| Formula | Space group | Case | Method | Remark | Result | experiment |
|---|---|---|---|---|---|---|
| monoclinic CBr4 | C2/c | at 6 GPa | HSE06+D3(BJ) | doubtful | directionally averaged hole effective mass (harmonic mean) 0.924 m_0 | - |
| TlK2PO4 | Imm2, no. 44 | under biaxial strain of +1.5% in the (001) plane | r²SCAN | - | calculated electronic band gap 4.26 eV | - |
| BeLiNaGeSe4 | I-4, no. 82 | -0.5% strain applied along the [001] axis | revTPSS | - | cell volume per atom 23.1 Å^3/atom | - |
| MoAg2 | Immm | - | WC | doubtful | highest spin magnetic moment among all atomic sites 0.880 Bohr magnetons | - |
| Ag2Au4Y | I4/mmm, no. 139 | - | PBEsol | - | D(E) averaged from about 0.2 eV below to about 0.2 eV above EF 0.536 states/eV per atom | - |
| HfScCu2Si2 | P21/m | +1.2% biaxial strain in the (100) plane | r²SCAN | - | lattice constant a 6.425 Å; unit-cell parameter b 3.974 Å; c-axis length 7.288 Å; density 7.260 g/cm3; mean distance to the closest neighbouring atom 2.517 Å; d_min(Cu–first shell) 2.385 Å | - |
| Cd4Mg2Se4TeS | Cm, no. 8 | - | PBEsol | - | density 4.828 g/cm3; mean distance to the closest neighbouring atom 2.567 Å; lattice constant a 7.423 Å; unit-cell parameter b 12.87 Å; c-axis length 7.421 Å; β angle of the conventional unit cell 109.0 degrees | - |
| Ti2BiNaO6 | C2/c, no. 15 | - | MACE-MPA-0 (machine-learned potential) | without LO-TO splitting | top zone-centre optical mode 821 cm⁻¹ | - |
| Zr2TiC2 | Immm, no. 71 | - | HSE06 | - | cell volume per atom 14.2 Å^3/atom | - |
| C11b Cr2Al | I4/mmm | at 6 GPa | HSE06 | - | calculated electronic band gap 0.00 eV | - |
| kyanite (Al2SiO5) | P-1, no. 2 | - | M05 | - | calculated lowest direct band-gap energy E_dir 9.276 eV | band gap 9.4 eV (kyanite, 300 K, normal-incidence specular reflectance) |
| Pd8Rh | I4/mmm, no. 139 | under biaxial strain of +1.5% in the (001) plane | GFN1-xTB (tight binding) | - | cell volume per atom 15.7 Å^3/atom | - |